Relaxed structures from a DFT study of a Ge dangling bond (backed by two Ge and one O) near the interface of SiO2 on Ge(001)

They can include metastable forms and reference structures, such as a clean host or a free molecule. Learned potentials proposed many of the starting structures, and made any amorphous part.

A reaction's end (ClGe96H4O71Si30, net moment 1 μB), relaxed in r2SCAN:
202
Lattice="11.3532 0 0 0 11.3532 0 -0.0758 -0.4005 28.642" pbc="T T T"
O 11.293 5.673 0.385
O 5.615 11.188 0.367
Ge 9.832 10.091 0.628
Ge 6.891 6.856 0.819
Ge 10.249 4.351 0.941
Ge 6.679 1.084 1.04
Ge 3.624 3.673 1.049
Ge 1.98 1.837 1.121
Ge 1.106 6.771 1.144
Ge 4.489 10.021 1.068
Ge 8.401 5.46 2.166
Ge 11.15 8.556 2.159
Ge 0.032 2.711 2.329
Ge 5.613 8.308 2.343
Ge 8.418 11.235 2.26
Ge 5.441 2.703 2.353
Ge 2.677 5.445 2.427
Ge 2.829 11.274 2.375
Ge 9.788 7.006 3.588
Ge 1.299 9.82 3.647
Ge 9.857 1.295 3.66
Ge 6.987 4.098 3.653
Ge 4.142 6.916 3.723
Ge 7.07 9.749 3.72
Ge 4.199 1.252 3.877
Ge 1.298 4.097 3.894
Ge 8.409 2.692 5.079
Ge 5.591 5.513 5.113
Ge 11.182 5.593 5.112
Ge 8.44 8.336 5.139
Ge 2.697 8.369 5.081
Ge 11.254 11.217 5.1
Ge 2.743 2.665 5.243
Ge 5.634 11.153 5.172
Ge 7.03 1.265 6.546
Ge 9.785 4.139 6.516
Ge 6.984 6.937 6.539
Ge 1.288 6.966 6.537
Ge 4.127 9.759 6.524
Ge 9.852 9.776 6.533
Ge 1.286 1.25 6.579
Ge 4.183 4.113 6.574
Ge 11.211 2.708 7.925
Ge 2.72 5.53 7.94
Ge 5.541 8.342 7.93
Ge 8.428 11.19 7.946
Ge 5.586 2.671 7.968
Ge 8.379 5.519 7.965
Ge 11.243 8.37 7.982
Ge 2.711 11.174 7.959
Ge 9.826 1.274 9.349
Ge 1.295 4.099 9.349
Ge 6.956 9.778 9.327
Ge 4.134 1.246 9.362
Ge 6.987 4.093 9.393
Ge 4.131 6.941 9.364
Ge 9.803 6.932 9.383
Ge 1.296 9.786 9.405
Ge 11.222 -0.118 10.791
Ge 8.404 2.647 10.78
Ge 2.691 2.651 10.767
Ge 5.538 5.51 10.771
Ge 11.236 5.498 10.78
Ge 2.723 8.357 10.782
Ge 8.355 8.377 10.756
Ge 5.545 11.175 10.769
Ge 6.978 1.22 12.184
Ge 9.849 4.024 12.191
Ge 4.117 4.07 12.159
Ge 1.297 6.945 12.173
Ge 6.936 6.959 12.174
Ge 4.125 9.776 12.212
Ge 9.747 9.833 12.161
Ge 1.287 1.259 12.254
Ge 8.396 5.494 13.469
Ge 11.192 8.426 13.491
Ge 5.544 2.629 13.551
Ge 2.711 5.486 13.561
Ge 5.496 8.344 13.643
Ge 8.332 -0.173 13.686
Ge 11.216 2.627 13.728
Ge 2.688 11.156 13.658
Ge 9.82 6.914 14.822
Ge 6.96 4.131 14.875
Ge 4.115 1.259 15.021
Ge 4.025 6.957 15.04
Ge 1.266 4.168 15.062
Ge 1.249 9.716 15.054
Ge 6.887 9.723 15.11
Ge 9.742 1.218 15.189
Ge 0.293 6.117 16.21
Ge 3.014 3.009 16.292
Ge 8.693 3.162 16.272
Ge 5.417 5.372 16.254
Ge 2.133 7.828 16.314
Ge 8.562 8.364 16.279
Ge 5.494 -0.126 16.469
Ge 10.928 10.795 16.494
O 4.245 4.177 16.771
O 9.887 9.401 16.765
O 6.732 0.86 17.286
O 6.245 5.706 17.797
O 10.873 5.95 17.814
O 8.134 7.589 17.815
H 2.464 8.166 17.764
O 4.507 10.529 17.793
O 2.611 2.524 17.942
O 8.146 2.9 17.99
O 5.593 8.191 18.043
Cl 11.036 2.635 18.064
O 0.024 10.988 18.204
Si 6.732 7.104 18.45
Si 7.007 1.866 18.52
H 9.794 2.744 18.483
O 1.655 4.874 18.77
Si 5.094 9.479 18.884
O 5.663 2.604 18.985
Si 2.524 3.575 19.171
Si 0.347 5.716 19.185
O 8.941 10.422 19.253
Si 10.51 10.736 19.546
O 3.89 4.271 19.697
O 6.352 10.111 19.656
O 7.527 1.117 19.85
O 0.803 7.149 19.787
O 4.017 8.986 19.964
O 6.855 7.056 20.078
Si 7.667 10.884 20.125
Si 5.236 3.563 20.201
O 10.849 4.874 20.252
O 1.948 2.652 20.373
O 11.003 9.453 20.371
O 10.611 0.699 20.484
O 6.385 4.598 20.565
Si 0.542 8.265 20.922
Si 7.07 5.893 21.192
O 9.425 2.937 21.292
O 8.631 5.55 21.32
Si 9.837 4.507 21.44
Si 3.468 8.464 21.383
O 1.925 8.922 21.447
O 3.492 6.836 21.492
O 4.927 2.794 21.588
Si 10.338 1.656 21.747
O 7.864 10.645 21.705
Si 1.673 3.051 21.911
O 1.771 4.697 21.895
O 11.214 7.522 22.195
O 0.341 2.282 22.347
Si 2.816 5.775 22.529
O 4.298 9.134 22.597
O 6.516 6.255 22.682
O 9.666 0.767 22.924
O 10.533 4.66 22.896
O 2.779 2.566 22.984
Si 4.234 3.272 22.975
Si 8.21 0.091 23.07
O 4.021 4.876 23.139
O 7.191 1.317 23.334
O 4.862 0.205 23.549
O 1.976 6.652 23.608
Si 0.52 7.387 23.673
Si 4.409 10.057 23.92
Si 5.84 1.3 24.212
O 5.154 2.757 24.176
O 8.468 5.417 24.212
Si 7.133 6.304 24.193
O 0.685 8.884 24.243
Si 10.052 5.198 24.333
O 8.054 10.387 24.282
O 7.545 7.828 24.494
O 10.872 6.558 24.63
O 2.97 10.199 24.623
O 5.567 9.47 24.895
Si 7.168 9.283 25.068
Si 1.684 9.534 25.317
O 6.212 5.711 25.409
O 10.296 4.155 25.545
O 6.16 0.995 25.774
O 8.337 2.446 26.077
O 0.84 10.602 26.202
O 2.232 8.335 26.258
O 7.603 9.331 26.634
Si 9.231 3.671 26.664
H 9.615 7.785 26.684
Si 6.915 2.035 26.759
Si 6.564 4.956 26.821
O 6.042 3.416 26.86
O 8.192 4.895 27.017
Si 8.648 8.489 27.554
Si 0.816 10.86 27.805
Si 2.429 8.335 27.854
O 9.924 3.164 28.022
O 1.67 0.848 28.088
O 5.918 5.722 28.102
O 7.226 1.416 28.202
O 3.937 8.748 28.24
H 3.887 3.621 28.251
O 2.014 6.891 28.408
O 10.742 -0.334 28.546
O 1.46 9.505 28.48
O 7.927 7.504 28.59

A reaction's end (ClGe96H4O71Si30, net moment 1 μB), relaxed in r2SCAN:
202
Lattice="11.3532 0 0 0 11.3532 0 -0.0758 -0.4005 28.642" pbc="T T T"
O 11.299 5.681 0.384
O 5.621 11.194 0.364
Ge 9.836 10.096 0.62
Ge 6.892 6.856 0.819
Ge 10.254 4.357 0.93
Ge 6.686 1.089 1.038
Ge 3.629 3.678 1.049
Ge 1.985 1.842 1.121
Ge 1.111 6.775 1.148
Ge 4.493 10.026 1.061
Ge 8.405 5.46 2.164
Ge 11.152 8.563 2.156
Ge 0.034 2.716 2.324
Ge 5.613 8.309 2.338
Ge 8.422 11.236 2.257
Ge 5.446 2.706 2.352
Ge 2.68 5.446 2.43
Ge 2.834 11.277 2.373
Ge 9.791 7.009 3.585
Ge 1.303 9.823 3.644
Ge 9.859 1.299 3.656
Ge 6.992 4.098 3.652
Ge 4.145 6.919 3.721
Ge 7.071 9.751 3.715
Ge 4.202 1.255 3.876
Ge 1.298 4.098 3.893
Ge 8.413 2.693 5.082
Ge 5.596 5.515 5.111
Ge 11.184 5.597 5.113
Ge 8.442 8.338 5.137
Ge 2.7 8.372 5.08
Ge 11.256 11.22 5.096
Ge 2.745 2.668 5.243
Ge 5.639 11.156 5.172
Ge 7.034 1.264 6.55
Ge 9.787 4.145 6.516
Ge 6.988 6.937 6.536
Ge 1.292 6.97 6.537
Ge 4.131 9.762 6.522
Ge 9.855 9.78 6.529
Ge 1.286 1.252 6.575
Ge 4.187 4.116 6.571
Ge 11.212 2.712 7.923
Ge 2.726 5.533 7.942
Ge 5.546 8.343 7.929
Ge 5.59 2.674 7.969
Ge 8.384 5.527 7.971
Ge 11.247 8.376 7.981
Ge 2.711 11.175 7.956
Ge 8.432 11.187 7.953
Ge 9.829 1.279 9.35
Ge 1.295 4.102 9.344
Ge 6.962 9.767 9.334
Ge 4.133 1.246 9.354
Ge 6.993 4.096 9.394
Ge 4.138 6.946 9.364
Ge 9.809 6.945 9.386
Ge 1.298 9.79 9.408
Ge 11.225 -0.109 10.799
Ge 2.693 2.654 10.763
Ge 8.408 2.651 10.786
Ge 5.549 5.516 10.779
Ge 11.242 5.507 10.777
Ge 2.727 8.359 10.788
Ge 8.364 8.374 10.784
Ge 5.541 11.167 10.758
Ge 4.106 4.087 12.143
Ge 6.949 1.231 12.163
Ge 9.851 4.045 12.187
Ge 6.946 6.944 12.207
Ge 1.298 6.951 12.175
Ge 4.126 9.78 12.214
Ge 9.746 9.858 12.181
Ge 1.295 1.265 12.26
Ge 5.543 2.655 13.543
Ge 8.382 5.443 13.532
Ge 11.197 8.436 13.499
Ge 2.715 5.487 13.569
Ge 5.509 8.349 13.649
Ge 2.7 -0.185 13.672
Ge 8.296 -0.146 13.691
Ge 11.226 2.66 13.722
Ge 9.837 6.91 14.823
Ge 7.062 3.939 14.931
Ge 4.137 1.269 15.023
Ge 4.085 6.917 15.029
Ge 1.284 4.169 15.088
Ge 1.278 9.708 15.053
Ge 6.891 9.727 15.125
Ge 9.738 1.246 15.154
Ge 5.503 5.277 16.244
Ge 0.333 6.143 16.212
Ge 3.023 2.997 16.318
Ge 2.197 7.819 16.317
Ge 8.575 8.363 16.281
H 9.405 4.547 16.385
Ge 5.514 -0.111 16.487
Ge 10.936 10.813 16.49
Ge 9.138 3.079 16.715
O 4.211 4.22 16.774
O 9.883 9.427 16.75
O 6.753 0.867 17.308
Cl 11.023 2.645 17.793
O 6.261 5.697 17.794
O 10.904 6.003 17.812
O 8.135 7.597 17.815
H 2.504 8.174 17.768
O 4.517 10.529 17.795
O 2.659 2.498 17.968
O 5.587 8.181 18.029
O 8.017 3.015 18.071
O 0.028 11.01 18.194
Si 6.732 7.099 18.442
Si 6.979 1.883 18.551
O 1.64 4.843 18.753
Si 5.101 9.469 18.88
O 5.6 2.556 19.021
Si 2.513 3.555 19.183
Si 0.354 5.708 19.186
O 8.952 10.439 19.26
Si 10.521 10.756 19.541
O 6.369 10.087 19.643
O 3.862 4.265 19.735
O 0.831 7.126 19.811
O 7.507 1.113 19.869
O 4.025 8.976 19.963
O 6.841 7.048 20.069
Si 7.666 10.883 20.127
Si 5.21 3.549 20.223
O 10.835 4.86 20.229
O 11.03 9.455 20.332
O 1.906 2.642 20.377
O 10.638 0.711 20.484
O 6.37 4.583 20.554
Si 0.551 8.269 20.915
Si 7.057 5.879 21.178
O 9.405 2.933 21.309
O 8.618 5.546 21.302
Si 9.823 4.501 21.419
Si 3.474 8.459 21.385
O 3.494 6.832 21.505
O 1.933 8.921 21.451
O 4.919 2.798 21.623
Si 10.328 1.659 21.746
O 7.848 10.632 21.709
Si 1.654 3.05 21.918
O 1.764 4.696 21.892
O 11.195 7.551 22.188
O 0.321 2.29 22.369
Si 2.802 5.775 22.535
O 4.306 9.133 22.596
O 6.501 6.24 22.669
O 9.656 0.755 22.913
O 10.528 4.681 22.871
O 2.76 2.565 22.993
Si 4.213 3.273 23.002
Si 8.198 0.087 23.067
O 3.996 4.877 23.171
O 7.18 1.314 23.34
O 4.855 0.202 23.563
O 1.95 6.656 23.601
Si 0.497 7.398 23.665
Si 4.409 10.049 23.924
Si 5.833 1.299 24.222
O 5.133 2.751 24.202
O 8.453 5.402 24.198
Si 7.123 6.295 24.177
O 0.67 8.891 24.247
Si 10.04 5.202 24.311
O 8.049 10.384 24.284
O 7.54 7.819 24.473
O 10.843 6.571 24.617
O 2.969 10.183 24.625
O 5.566 9.462 24.901
Si 7.168 9.271 25.06
Si 1.678 9.53 25.317
O 6.207 5.71 25.402
O 10.294 4.16 25.525
O 6.163 0.996 25.784
O 8.34 2.453 26.074
O 0.843 10.606 26.204
O 2.217 8.329 26.262
Si 9.235 3.681 26.649
O 7.607 9.307 26.627
H 9.618 7.756 26.696
Si 6.921 2.04 26.761
Si 6.567 4.962 26.814
O 6.048 3.421 26.868
O 8.196 4.906 27.006
Si 8.653 8.477 27.553
Si 0.821 10.864 27.806
Si 2.43 8.34 27.854
O 9.934 3.178 28.008
O 1.678 0.851 28.089
O 5.925 5.736 28.093
O 7.238 1.424 28.206
O 3.938 8.764 28.228
H 3.89 3.628 28.251
O 2.031 6.897 28.423
O 10.748 -0.325 28.548
O 1.461 9.508 28.485
O 7.933 7.521 28.618

A reaction's end (ClGe96H4O71Si30, net moment 1 μB), relaxed in r2SCAN:
202
Lattice="11.3532 0 0 0 11.3532 0 -0.0758 -0.4005 28.642" pbc="T T T"
O 11.347 5.691 0.367
O 5.656 11.219 0.356
Ge 9.858 10.107 0.657
Ge 6.949 6.864 0.806
Ge 10.283 4.37 0.883
Ge 6.711 1.11 1.047
Ge 3.655 3.68 1.045
Ge 4.526 10.044 1.034
Ge 2.015 1.839 1.11
Ge 1.147 6.775 1.164
Ge 8.439 5.453 2.153
Ge 11.184 8.563 2.163
Ge 0.058 2.725 2.29
Ge 5.657 8.328 2.308
Ge 8.448 11.258 2.271
Ge 5.466 2.714 2.359
Ge 2.713 5.442 2.437
Ge 2.868 11.278 2.365
Ge 9.902 1.311 3.65
Ge 7.027 4.098 3.649
Ge 9.822 7.005 3.58
Ge 1.341 9.825 3.642
Ge 4.194 6.925 3.699
Ge 7.099 9.761 3.712
Ge 4.229 1.255 3.875
Ge 1.322 4.092 3.882
Ge 8.45 2.691 5.073
Ge 5.635 5.522 5.101
Ge 11.22 5.597 5.105
Ge 8.475 8.34 5.125
Ge 2.746 8.371 5.065
Ge 11.296 11.226 5.09
Ge 2.771 2.667 5.235
Ge 5.67 11.161 5.169
Ge 7.072 1.266 6.545
Ge 9.821 4.139 6.5
Ge 7.027 6.941 6.53
Ge 1.337 6.971 6.524
Ge 4.17 9.759 6.514
Ge 9.892 9.782 6.518
Ge 1.324 1.252 6.575
Ge 4.219 4.117 6.557
Ge 11.245 2.714 7.911
Ge 2.766 5.535 7.933
Ge 8.42 5.514 7.949
Ge 5.586 8.345 7.92
Ge 2.757 11.175 7.945
Ge 8.463 11.181 7.945
Ge 5.629 2.682 7.959
Ge 11.29 8.377 7.964
Ge 4.19 1.238 9.343
Ge 9.858 1.282 9.331
Ge 1.33 4.101 9.332
Ge 7.001 9.758 9.337
Ge 7.023 4.111 9.394
Ge 4.189 6.943 9.357
Ge 9.855 6.92 9.351
Ge 1.347 9.792 9.392
Ge 2.737 2.65 10.723
Ge 8.401 8.318 10.744
Ge 11.258 -0.11 10.762
Ge 8.434 2.651 10.767
Ge 5.589 5.532 10.797
Ge 11.282 5.511 10.771
Ge 2.783 8.362 10.765
Ge 5.591 11.167 10.77
Ge 4.14 4.066 12.126
Ge 9.797 9.791 12.093
Ge 7.013 1.225 12.177
Ge 1.334 1.272 12.208
Ge 9.865 4.051 12.169
Ge 1.364 6.955 12.154
Ge 4.175 9.762 12.223
Ge 7.002 6.95 12.253
Ge 5.56 2.646 13.524
Ge 2.771 5.5 13.546
Ge 11.275 8.451 13.456
Ge 8.45 5.448 13.573
Ge 8.404 11.136 13.606
Ge 2.702 11.156 13.618
Ge 11.297 2.704 13.652
Ge 5.586 8.399 13.712
Ge 9.922 6.953 14.795
Ge 9.93 1.141 14.988
Ge 4.117 1.244 14.968
Ge 7.005 4.003 14.961
Ge 4.153 6.907 15.035
Ge 1.301 4.217 15.056
Ge 1.327 9.717 15.068
Ge 6.934 9.869 15.215
Ge 7.999 2.049 16.04
Ge 2.984 2.961 16.247
Ge 0.425 6.221 16.198
Ge 8.644 8.426 16.21
Ge 5.435 5.255 16.328
Ge 2.287 7.843 16.272
Ge 10.973 10.818 16.474
Ge 5.341 -0.061 16.627
O 4.203 4.104 16.84
O 9.901 9.465 16.863
Cl 9.051 4.521 17.499
H 8.973 5.832 17.526
O 8.217 7.419 17.636
H 2.532 8.142 17.747
O 5.795 1.153 17.837
O 8.253 1.944 17.81
O 2.37 2.344 17.796
O 4.366 10.314 17.781
O 6.194 5.702 17.874
O 11.159 6.329 17.864
O 5.741 8.198 18.016
O 11.185 -0.038 18.161
Si 6.833 7.081 18.423
Si 6.939 1.838 18.755
O 1.469 4.616 18.811
Si 5.073 9.374 18.899
Si 2.339 3.285 19.108
Si 0.369 5.709 19.244
O 6.368 3.24 19.273
O 8.891 10.422 19.403
Si 10.491 10.727 19.508
O 3.793 3.785 19.558
O 6.28 10.049 19.719
O 11.153 9.317 19.942
O 1.023 6.965 20.027
O 7.175 7.125 20.02
O 4.035 8.764 19.957
O 7.305 1.024 20.091
O 10.566 5.043 20.15
Si 5.227 3.8 20.248
O 1.711 2.436 20.331
Si 7.58 10.802 20.269
O 5.582 5.305 20.647
O 10.745 0.482 20.653
Si 0.582 8.277 20.861
O 9.545 2.783 21.148
O 8.178 5.031 21.249
Si 6.906 6.017 21.192
Si 9.653 4.394 21.306
Si 3.442 8.408 21.413
O 1.925 8.972 21.451
O 3.395 6.798 21.599
O 5.147 3.011 21.661
Si 10.387 1.549 21.799
O 1.735 4.563 21.824
O 7.792 10.524 21.843
Si 1.646 2.916 21.877
O 11.075 7.742 22.135
O 0.344 2.204 22.486
Si 2.671 5.701 22.546
O 4.311 9.113 22.581
O 10.36 4.675 22.742
O 6.552 6.541 22.693
O 2.878 2.44 22.796
O 9.609 0.746 22.969
Si 4.247 3.286 22.981
Si 8.164 0.062 23.151
O 3.856 4.842 23.255
O 7.139 1.289 23.384
O 1.719 6.551 23.541
O 4.832 0.163 23.613
Si 0.344 7.425 23.605
Si 4.407 9.997 23.934
O 8.325 5.339 24.143
O 5.081 2.724 24.223
Si 9.917 5.179 24.206
Si 7.106 6.375 24.218
Si 5.791 1.28 24.266
O 0.621 8.857 24.279
O 8.047 10.41 24.411
O 10.635 6.598 24.488
O 2.957 10.094 24.619
O 7.638 7.827 24.655
O 5.57 9.402 24.905
Si 7.167 9.282 25.166
Si 1.659 9.475 25.331
O 10.244 4.154 25.416
O 6.152 5.766 25.403
O 6.125 1.001 25.832
O 8.32 2.452 26.062
O 0.857 10.577 26.214
O 2.193 8.275 26.279
Si 9.223 3.696 26.59
H 9.672 7.938 26.651
O 7.55 9.349 26.748
Si 6.906 2.066 26.772
O 6.036 3.452 26.848
Si 6.554 4.993 26.796
O 8.187 4.923 26.942
Si 8.68 8.518 27.579
Si 0.841 10.848 27.814
O 9.966 3.231 27.938
Si 2.459 8.336 27.864
O 1.706 0.833 28.082
O 5.945 5.755 28.098
O 7.245 1.488 28.228
H 3.926 3.632 28.25
O 3.965 8.814 28.183
O 2.123 6.899 28.481
O 1.476 9.492 28.496
O 10.771 -0.327 28.56
O 8.065 7.413 28.564

A reaction's end (ClGe96H4O71Si30, net moment 1 μB), relaxed in r2SCAN:
202
Lattice="11.3532 0 0 0 11.3532 0 -0.0758 -0.4005 28.642" pbc="T T T"
O 0.007 5.686 0.363
O 5.665 11.209 0.359
Ge 9.847 10.098 0.644
Ge 6.953 6.858 0.802
Ge 10.29 4.366 0.869
Ge 6.717 1.104 1.049
Ge 4.527 10.04 1.035
Ge 2.025 1.842 1.118
Ge 3.667 3.682 1.054
Ge 1.152 6.776 1.163
Ge 8.447 5.448 2.147
Ge 11.183 8.561 2.161
Ge 0.064 2.726 2.289
Ge 5.661 8.323 2.305
Ge 8.449 11.25 2.274
Ge 5.479 2.711 2.367
Ge 2.721 5.446 2.44
Ge 2.876 11.279 2.37
Ge 9.91 1.307 3.649
Ge 9.827 6.999 3.58
Ge 1.348 9.824 3.642
Ge 7.045 4.097 3.653
Ge 4.204 6.926 3.706
Ge 7.101 9.755 3.714
Ge 4.239 1.253 3.882
Ge 1.33 4.093 3.882
Ge 8.471 2.696 5.082
Ge 5.652 5.524 5.105
Ge 11.23 5.596 5.109
Ge 8.483 8.339 5.127
Ge 2.758 8.376 5.071
Ge 11.309 11.23 5.092
Ge 2.782 2.67 5.239
Ge 5.68 11.158 5.176
Ge 7.085 1.269 6.542
Ge 9.853 4.136 6.523
Ge 7.043 6.942 6.539
Ge 1.345 6.973 6.523
Ge 4.183 9.76 6.532
Ge 9.905 9.783 6.517
Ge 1.339 1.254 6.584
Ge 4.236 4.122 6.559
Ge 11.281 2.71 7.948
Ge 2.779 5.542 7.929
Ge 5.602 8.343 7.94
Ge 8.486 11.195 7.939
Ge 5.642 2.68 7.959
Ge 8.45 5.524 7.957
Ge 11.307 8.385 7.968
Ge 2.768 11.182 7.962
Ge 7.028 9.78 9.329
Ge 4.196 1.253 9.36
Ge 9.884 1.265 9.356
Ge 1.381 4.11 9.362
Ge 7.054 4.103 9.377
Ge 4.181 6.945 9.369
Ge 9.884 6.934 9.368
Ge 1.356 9.797 9.409
Ge 8.439 8.366 10.742
Ge 11.279 -0.127 10.814
Ge 2.784 2.668 10.791
Ge 8.468 2.66 10.767
Ge -0.026 5.525 10.784
Ge 5.601 5.508 10.758
Ge 2.784 8.378 10.793
Ge 5.607 11.177 10.764
Ge 6.989 6.972 12.146
Ge 7.042 1.228 12.16
Ge 4.25 4.057 12.197
Ge 9.92 4.05 12.163
Ge 1.392 6.955 12.206
Ge 4.188 9.794 12.229
Ge 9.833 9.769 12.187
Ge 1.335 1.294 12.251
Ge 8.443 5.506 13.421
Ge 2.743 -0.147 13.649
Ge 5.68 2.612 13.623
Ge 2.854 5.513 13.555
Ge 5.596 8.365 13.646
Ge 11.283 8.385 13.589
Ge 8.386 11.155 13.611
Ge 11.288 2.701 13.73
Ge 7.146 4.098 14.944
Ge 4.153 1.282 15.05
Ge 9.814 1.149 15.066
Ge 1.381 4.26 15.055
Ge 9.735 6.719 15.071
Ge 4.202 6.936 15.061
Ge 1.367 9.762 15.09
Ge 6.955 9.788 15.104
H 9.309 5.623 16.14
Ge 0.543 6.284 16.229
Ge 3.076 3.063 16.33
Ge 5.564 5.317 16.323
Ge 2.371 7.929 16.332
Ge 8.646 8.484 16.283
Ge 8.692 2.825 16.426
Ge 5.46 -0.169 16.503
Ge 11.023 10.889 16.482
O 9.99 9.496 16.771
O 4.303 4.215 16.912
Cl 10.676 3.411 17.151
O 6.555 0.905 17.383
O 6.573 5.71 17.744
O 11.058 6.352 17.809
H 2.644 8.232 17.8
O 4.531 10.375 17.805
O 2.471 2.432 17.88
O 8.188 7.847 17.855
O 8.128 2.746 18.098
O 11.266 -0.009 18.184
O 5.575 8.01 18.176
Si 6.905 7.119 18.484
Si 6.888 1.873 18.637
O 1.366 4.674 18.759
Si 5.11 9.358 18.936
O 5.678 2.838 19.039
Si 2.206 3.365 19.167
Si 0.237 5.736 19.202
O 8.95 10.576 19.346
Si 10.552 10.763 19.523
O 6.402 9.966 19.669
O 3.527 3.967 19.843
O 11.118 9.303 19.918
O 7.243 1.065 19.98
O 0.917 6.949 20.027
O 4.009 8.948 20.027
O 10.44 5.026 20.08
O 7.234 7.066 20.087
Si 5.053 3.724 20.212
Si 7.614 10.865 20.2
O 1.491 2.508 20.337
O 5.666 5.183 20.388
O 10.843 0.424 20.745
Si 0.523 8.27 20.863
O 9.598 2.708 21.143
Si 6.888 5.884 21.147
Si 9.625 4.321 21.279
O 8.116 4.856 21.255
Si 3.403 8.43 21.426
O 3.382 6.803 21.531
O 1.872 8.95 21.455
O 5.18 3.038 21.671
O 7.812 10.612 21.777
Si 10.427 1.506 21.861
Si 1.579 2.951 21.901
O 1.64 4.596 21.89
O 11.021 7.762 22.15
Si 2.646 5.73 22.514
O 0.343 2.192 22.593
O 6.444 6.342 22.648
O 4.239 9.078 22.65
O 2.879 2.454 22.706
O 10.33 4.662 22.704
O 9.603 0.734 23.021
Si 4.232 3.301 22.96
Si 8.138 0.079 23.137
O 3.83 4.858 23.215
O 7.116 1.307 23.383
O 1.741 6.633 23.51
O 4.816 0.154 23.609
Si 0.329 7.444 23.602
Si 4.352 10.007 23.969
O 8.318 5.348 24.126
O 5.031 2.722 24.219
Si 9.907 5.165 24.174
Si 7.044 6.313 24.164
Si 5.763 1.284 24.261
O 0.573 8.872 24.3
O 7.967 10.384 24.358
O 10.653 6.565 24.474
O 7.513 7.81 24.518
O 2.899 10.153 24.641
O 5.5 9.413 24.956
Si 7.106 9.248 25.121
Si 1.613 9.498 25.345
O 10.226 4.133 25.382
O 6.129 5.722 25.388
O 6.104 1.006 25.826
O 8.309 2.442 26.057
O 0.803 10.586 26.237
O 2.171 8.3 26.281
Si 9.217 3.688 26.571
H 9.677 7.882 26.641
O 7.55 9.271 26.688
Si 6.898 2.054 26.771
Si 6.55 4.98 26.79
O 6.032 3.44 26.867
O 8.183 4.918 26.925
Si 8.685 8.488 27.553
Si 0.826 10.86 27.835
O 9.971 3.237 27.919
Si 2.45 8.35 27.864
O 1.7 0.841 28.09
O 5.951 5.764 28.084
O 7.249 1.465 28.22
O 3.958 8.823 28.18
H 3.938 3.632 28.258
O 2.119 6.909 28.476
O 1.47 9.503 28.507
O 10.765 -0.313 28.597
O 8.076 7.418 28.581
